First-principles data

## hexagonal ordered Ba0.5Ca0.5GaSi [P6_3/mmc], neutral vacant Ga site, 36-site supercell
DFT-PBEsol results
N(E) within ~0.4 eV of EF: 0.385 states/eV per atom

## monoclinic Ag5CuAl4 [Pm]
DFT-r2SCAN results
N(E) within ~0.4 eV of EF: 0.231 states/eV per atom

## monoclinic Si7C [Pm]
DFT-PBEsol results
N(E) within ~0.4 eV of EF: 0.115 states/eV per atom

## orthorhombic CuSbSnS4 [Imma]
DFT-PBEsol results
N(E) within ~0.4 eV of EF: 0.259 states/eV per atom

## tetragonal Co2PtNi2Al5 [P4mm]
DFT (LDA) results
N(E) within ~0.4 eV of EF: 0.474 states/eV per atom

## orthorhombic PtAu4Ag [Cmmm], neutral vacant Pt site, 36-site supercell
HSEsol results
N(E) within ~0.4 eV of EF: 0.243 states/eV per atom

## Sc4Cu3AuGa4 [Pm]
DFT-PBEsol results
N(E) within ~0.4 eV of EF: 0.578 states/eV per atom
enthalpy of mixing ΔH_mix from the Pnma end members ScCuGa and ScAuGa: 4.97 meV atom⁻¹

## Mg2Sc2Au2AgZn [P-4m2], neutral Zn-on-Ag antisite, 32-atom cell
HISS results
N(E) within ~0.4 eV of EF: 0.403 states/eV per atom

## rhombohedral Mo2Co2Ni3Si8 [R3m]
DFT-PBEsol results
N(E) within ~0.4 eV of EF: 0.450 states/eV per atom

## orthorhombic Si3C [Cmcm], neutral O at an interstitial site, 32-site supercell
GFN1-xTB (tight binding) results
N(E) within ~0.4 eV of EF: 0.096 states/eV per atom

## cubic Rh2CuAl [Fm-3m]
DFT-PBEsol results
N(E) within ~0.4 eV of EF: 0.951 states/eV per atom

## hexagonal CaNiCu4 [P-6m2]
DFT-HSE06 results
N(E) within ~0.4 eV of EF: 0.276 states/eV per atom
Hill shear modulus: 43.20 GPa
aggregate Young's modulus Y (VRH): 112.2 GPa
elastic stiffness c11: 138.2 GPa
elastic stiffness c12: 63.09 GPa
elastic stiffness c13: 64.86 GPa

## rhombohedral La3P2 [R-3m], neutral vacant P site, 35-site supercell
DFT-PBEsol results
N(E) within ~0.4 eV of EF: 1.049 states/eV per atom

## Ti3AlN2 MAX phase
DFT-r2SCAN results
N(E) within ~0.4 eV of EF: 0.444 states/eV per atom

## tetragonal Fe5PtPd2Ni2 [P4mm], substitutional Co impurity at the Fe site (next to 4 Fe, 4 Ni and 4 Pd), x_Co = 20%
DFT-HSE06 results
N(E) within ~0.4 eV of EF: 0.387 states/eV per atom
spin polarisation near the Fermi level: -44.55 %
net magnetic moment of the simulation cell (spin only): 18.18 μ_B
largest single-site spin moment (m_max): 3.536 μ_B

## Ta2MoCrN4 [P-6m2], V substituting for Cr, 1 in 4
DFT-PBEsol results
N(E) within ~0.4 eV of EF: 0.383 states/eV per atom

## 6H-BaFeO3 [P6_3/mmc], substitutional Rh impurity at the Fe site (site 1 of 2), on 1 of 6 sublattice sites
DFT-HSE06 results
remark: doubtful: the cell isn't fully relaxed
N(E) within ~0.4 eV of EF: 0.067 states/eV per atom
spin polarisation near the Fermi level: -85.61 %
net magnetic moment of the simulation cell (spin only): 23 μ_B
largest single-site spin moment (m_max): 4.080 μ_B

## monoclinic Ta5WC6 [C2/m], substitutional Si impurity at the C site (next to 4 Ta and 2 W), on 1 of 18 sublattice sites
DFT-HSE06 results
N(E) within ~0.4 eV of EF: 0.290 states/eV per atom

## rhombohedral Mn5Al8
DFT-HSE06 results
N(E) within ~0.4 eV of EF: 0.366 states/eV per atom
spin polarisation near the Fermi level: -23.57 %
largest single-site spin moment (m_max): 3.659 μ_B

## tetragonal CaZn4Al2 [I4/mmm], substitutional Tl impurity at the Al site, on 1 of 8 sublattice sites
mBEEF results
N(E) within ~0.4 eV of EF: 0.362 states/eV per atom

## tetragonal UGeTe [I4/mmm], substitutional Nb impurity at the U site, x_Nb = 25%
DFT-PBEsol results
N(E) within ~0.4 eV of EF: 1.635 states/eV per atom
spin polarisation near the Fermi level: 68.13 %
net magnetic moment of the simulation cell (spin only): 5.969 μ_B
largest single-site spin moment (m_max): 1.786 μ_B

## tetragonal InBi [P4/nmm], substitutional Lu impurity at the In site, x_Lu = 6.25%
DFT-PBEsol results
N(E) within ~0.4 eV of EF: 0.405 states/eV per atom

## C15 NbCo2, substitutional Pb impurity at the Co site, on 1 of 16 sublattice sites
r2SCAN-L results
N(E) within ~0.4 eV of EF: 1.467 states/eV per atom

## tetragonal Nb3Au2 [I4/mmm], substitutional Cu impurity at the Au site, on 1 of 10 sublattice sites
rev-vdW-DF2 results
N(E) within ~0.4 eV of EF: 0.662 states/eV per atom

## trigonal Al [P31m]
DFT-HSE06 results
remark: doubtful
N(E) within ~0.4 eV of EF: 0.401 states/eV per atom

## tetragonal Mg2YPd3 [P4/mmm]
DFT-r2SCAN results
N(E) within ~0.4 eV of EF: 0.407 states/eV per atom

## L12 TiIr3 [Pm-3m], V substituting for Ti, 1 in 8
DFT-HSE06 results
N(E) within ~0.4 eV of EF: 0.503 states/eV per atom

## B20 PtAl, substitutional Si impurity at the Pt site, x_Si = 3.12%
optB88-vdW results
N(E) within ~0.4 eV of EF: 0.162 states/eV per atom

## orthorhombic ordered CaLaAg4Si3.5Ge0.5 [Imma], distant pair
DFT-r2SCAN results
N(E) within ~0.4 eV of EF: 0.268 states/eV per atom
binding energy Eb of the defect pair (negative for attraction): -0.001 eV

## CuGePSe [R3m]
DFT-r2SCAN results
N(E) within ~0.4 eV of EF: 0.171 states/eV per atom

## LaRh6Se8 [R-3], N substituting for Se (3-fold site), 1 in 16
DFT-HSE06 results
N(E) within ~0.4 eV of EF: 0.331 states/eV per atom

## Tl6Cd2BiSb [Pm]
DFT (LDA) results
N(E) within ~0.4 eV of EF: 0.474 states/eV per atom